Computed values

Calculations on Cs$_{2}$LaF$_{5}$ in Pnma, #62 with PBE0 yield an energy of hydrolysis by water vapour with loss of HF of 0.98 eV per HF.